Compound & Symmetry & Method & Average volume per atom [Å³/atom] \\
\hline
WB$_4$ & #194 & TM & 8.2 \\